First-principles data

| crystal | space group | theory | result |
|---|---|---|---|
| FeGeSe | P21/c | DFT (r2SCAN) | electrons per atom (filled shells, Fe 3d) 7.0; band centre from the valence band top (filled shells, Fe 3d) -1.23 eV; electrons per atom (filled shells, Ge 4s) 1.6; band centre from the valence band top (filled shells, Ge 4s) -7.86 eV; electrons per atom (filled shells, Ge 4p) 2.5; band centre from the valence band top (filled shells, Ge 4p) -3.13 eV |
| Ni2ZnSi | Fm-3m | DFT (r2SCAN) | electrons per atom (filled shells, Ni 3d) 9.0; band centre from the Fermi level (filled shells, Ni 3d) -2.38 eV; electrons per atom (filled shells, Zn 3d) 9.9; band centre from the Fermi level (filled shells, Zn 3d) -8.00 eV; electrons per atom (filled shells, Si 3p) 3.4; band centre from the Fermi level (filled shells, Si 3p) -5.03 eV |
| GaAl2Te3 | C2/m | r²SCAN+rVV10 | electrons per atom (filled shells, Te 5p) 4.3; band centre from the valence band top (filled shells, Te 5p) -2.64 eV |
| Rb2KIrF6 | C2/m | DFT (r2SCAN) | electrons per atom (filled shells, F 2p) 5.7; band centre from the valence band top (filled shells, F 2p) -4.85 eV |
| TaW5Mo3 | P-1 | DFT (r2SCAN) | electrons per atom (filled shells, Ta 5d) 4.0; band centre from the Fermi level (filled shells, Ta 5d) -2.72 eV; electrons per atom (filled shells, W 5d) 4.9; band centre from the Fermi level (filled shells, W 5d) -2.97 eV; electrons per atom (filled shells, Mo 4d) 5.2; band centre from the Fermi level (filled shells, Mo 4d) -2.95 eV |
| VCr2Fe | F-43m | DFT (r2SCAN) | electrons per atom (filled shells, V 3d) 4.0; band centre from the Fermi level (filled shells, V 3d) -2.02 eV; electrons per atom (filled shells, Cr 3d) 5.1; band centre from the Fermi level (filled shells, Cr 3d) -2.48 eV; electrons per atom (filled shells, Fe 3d) 6.6; band centre from the Fermi level (filled shells, Fe 3d) -3.54 eV |
| Ag5Ge2O6 | P-31m | DFT (r2SCAN) | electrons per atom (filled shells, O 2p) 5.0; band centre from the Fermi level (filled shells, O 2p) -4.53 eV |
| C6H21BN3P | Cc | r²SCAN+rVV10 | electrons per atom (filled shells, C 2p) 3.2; band centre from the valence band top (filled shells, C 2p) -5.30 eV; electrons per atom (filled shells, H 1s) 0.7; band centre from the valence band top (filled shells, H 1s) -4.86 eV; electrons per atom (filled shells, B 2p) 2.8; band centre from the valence band top (filled shells, B 2p) -2.21 eV |
| Ag2WO4 | Pnnm | DFT (r2SCAN) | electrons per atom (filled shells, Ag 4d) 9.8; band centre from the valence band top (filled shells, Ag 4d) -2.06 eV; electrons per atom (filled shells, W 5d) 3.1; band centre from the valence band top (filled shells, W 5d) -4.97 eV; electrons per atom (filled shells, O 2p) 4.9; band centre from the valence band top (filled shells, O 2p) -3.48 eV |
| C7H6FNO | P21/c | r²SCAN+rVV10 | electrons per atom (filled shells, C 2p) 2.7; band centre from the valence band top (filled shells, C 2p) -4.49 eV; electrons per atom (filled shells, H 1s) 0.6; band centre from the valence band top (filled shells, H 1s) -5.95 eV; electrons per atom (filled shells, O 2p) 4.7; band centre from the valence band top (filled shells, O 2p) -2.51 eV |
| Cs2AgP2O7 | Cc | DFT (r2SCAN) | electrons per atom (filled shells, Cs 5p) 6.0; band centre from the valence band top (filled shells, Cs 5p) -6.84 eV; electrons per atom (filled shells, Ag 4d) 9.4; band centre from the valence band top (filled shells, Ag 4d) -3.04 eV; electrons per atom (filled shells, P 3p) 1.1; band centre from the valence band top (filled shells, P 3p) -5.60 eV |
| InNbF6 | R-3 | DFT (r2SCAN) | electrons per atom (filled shells, F 2p) 5.5; band centre from the valence band top (filled shells, F 2p) -4.20 eV |
| Au5Zn | P4/mmm | DFT (r2SCAN) | electrons per atom (filled shells, Au 5d) 9.8; band centre from the Fermi level (filled shells, Au 5d) -4.48 eV; electrons per atom (filled shells, Zn 3d) 10; band centre from the Fermi level (filled shells, Zn 3d) -7.93 eV |
| Hf10Si7 | P-31m | DFT (r2SCAN) | electrons per atom (filled shells, Hf 5d) 3.2; band centre from the Fermi level (filled shells, Hf 5d) -2.19 eV; electrons per atom (filled shells, Si 3p) 3.0; band centre from the Fermi level (filled shells, Si 3p) -2.98 eV |
| YBiTe3 | R3m | r²SCAN+rVV10 | electrons per atom (filled shells, Te 5p) 4.5; band centre from the valence band top (filled shells, Te 5p) -2.10 eV |
| CaPbTeO6 | P312 | DFT (r2SCAN) | electrons per atom (filled shells, Pb 6s) 0.9; band centre from the valence band top (filled shells, Pb 6s) -6.71 eV; electrons per atom (filled shells, Pb 6p) 0.9; band centre from the valence band top (filled shells, Pb 6p) -3.26 eV; electrons per atom (filled shells, Te 5s) 0.7; band centre from the valence band top (filled shells, Te 5s) -9.03 eV |
| TaCuGe2 | P4/nmm | DFT (r2SCAN) | electrons per atom (filled shells, Ta 5d) 4.3; band centre from the Fermi level (filled shells, Ta 5d) -3.15 eV; electrons per atom (filled shells, Cu 3d) 9.7; band centre from the Fermi level (filled shells, Cu 3d) -3.96 eV; electrons per atom (filled shells, Ge 4s) 1.3; band centre from the Fermi level (filled shells, Ge 4s) -9.79 eV |
| C4H4CdN4O6 | P21/c | r²SCAN+rVV10 | electrons per atom (filled shells, Cd 4d) 10; band centre from the valence band top (filled shells, Cd 4d) -6.42 eV; electrons per atom (filled shells, C 2p) 2.8; band centre from the valence band top (filled shells, C 2p) -5.41 eV; electrons per atom (filled shells, O 2p) 4.5; band centre from the valence band top (filled shells, O 2p) -3.35 eV |
| La4AuO4I3 | Amm2 | r²SCAN+rVV10 | electrons per atom (filled shells, O 2p) 4.7; band centre from the valence band top (filled shells, O 2p) -2.36 eV; electrons per atom (filled shells, I 5p) 5.3; band centre from the valence band top (filled shells, I 5p) -1.61 eV |
| La2CoGa | P21/m | DFT (r2SCAN) | electrons per atom (filled shells, La 5d) 2.3; band centre from the Fermi level (filled shells, La 5d) -1.57 eV; electrons per atom (filled shells, La 4f) 0.2; band centre from the Fermi level (filled shells, La 4f) -1.19 eV; electrons per atom (filled shells, Co 3d) 7.8; band centre from the Fermi level (filled shells, Co 3d) -2.00 eV |
| Ca3Au3Zn | C2/m | DFT (r2SCAN) | electrons per atom (filled shells, Au 5d) 9.8; band centre from the Fermi level (filled shells, Au 5d) -4.86 eV; electrons per atom (filled shells, Zn 3d) 10; band centre from the Fermi level (filled shells, Zn 3d) -7.63 eV |
| LaTiPd6 | P4/mmm | DFT (r2SCAN) | electrons per atom (filled shells, Pd 4d) 9.3; band centre from the Fermi level (filled shells, Pd 4d) -3.08 eV |
| Rb4CePa3O12 | Im-3m | DFT (r2SCAN) | electrons per atom (filled shells, Rb 4p) 5.9; band centre from the Fermi level (filled shells, Rb 4p) -8.82 eV; electrons per atom (filled shells, Ce 5d) 1.4; band centre from the Fermi level (filled shells, Ce 5d) -2.25 eV; electrons per atom (filled shells, Ce 4f) 0.9; band centre from the Fermi level (filled shells, Ce 4f) -0.98 eV |
| Cu3OF5 | P-1 | DFT (r2SCAN) | electrons per atom (filled shells, Cu 3d) 9.0; band centre from the Fermi level (filled shells, Cu 3d) -2.75 eV; electrons per atom (filled shells, O 2p) 5.0; band centre from the Fermi level (filled shells, O 2p) -2.86 eV; electrons per atom (filled shells, F 2p) 5.7; band centre from the Fermi level (filled shells, F 2p) -4.73 eV |
| YHfZr2N4 | R3m | DFT (r2SCAN) | electrons per atom (filled shells, N 2p) 4.1; band centre from the Fermi level (filled shells, N 2p) -5.03 eV |
| Mn4As3P | Pmm2 | DFT (r2SCAN) | electrons per atom (filled shells, Mn 3d) 5.5; band centre from the Fermi level (filled shells, Mn 3d) -3.42 eV; electrons per atom (filled shells, As 4s) 1.8; band centre from the Fermi level (filled shells, As 4s) -11.56 eV; electrons per atom (filled shells, As 4p) 3.9; band centre from the Fermi level (filled shells, As 4p) -3.73 eV |
| Ca4Pd | I41/amd | DFT (r2SCAN) | electrons per atom (filled shells, Pd 4d) 9.7; band centre from the Fermi level (filled shells, Pd 4d) -3.21 eV |
| Au6InAl3 | P21/m | DFT (r2SCAN) | electrons per atom (filled shells, Au 5d) 9.6; band centre from the Fermi level (filled shells, Au 5d) -5.23 eV; electrons per atom (filled shells, In 5s) 1.3; band centre from the Fermi level (filled shells, In 5s) -5.57 eV; electrons per atom (filled shells, In 5p) 2.1; band centre from the Fermi level (filled shells, In 5p) -4.08 eV |
| Fe6CoGe | P4/mmm | DFT (r2SCAN) | electrons per atom (filled shells, Ge 4p) 3.4; band centre from the Fermi level (filled shells, Ge 4p) -4.61 eV |
| HfZrRh4Zn2 | P4/mmm | DFT (r2SCAN) | electrons per atom (filled shells, Hf 5d) 3.0; band centre from the Fermi level (filled shells, Hf 5d) -3.40 eV; electrons per atom (filled shells, Zr 4d) 3.0; band centre from the Fermi level (filled shells, Zr 4d) -3.30 eV; electrons per atom (filled shells, Rh 4d) 8.5; band centre from the Fermi level (filled shells, Rh 4d) -3.06 eV |
| Ba2ZnGe3 | Fmmm | DFT (r2SCAN) | electrons per atom (filled shells, Ba 5p) 6.0; band centre from the Fermi level (filled shells, Ba 5p) -13.90 eV; electrons per atom (filled shells, Zn 3d) 10; band centre from the Fermi level (filled shells, Zn 3d) -7.87 eV; electrons per atom (filled shells, Ge 4s) 1.5; band centre from the Fermi level (filled shells, Ge 4s) -8.82 eV |
| Ba2Ag5Zn3 | P-4m2 | DFT (r2SCAN) | electrons per atom (filled shells, Ba 5p) 6.0; band centre from the Fermi level (filled shells, Ba 5p) -13.89 eV; electrons per atom (filled shells, Ag 4d) 9.9; band centre from the Fermi level (filled shells, Ag 4d) -4.90 eV; electrons per atom (filled shells, Zn 3d) 10; band centre from the Fermi level (filled shells, Zn 3d) -7.39 eV |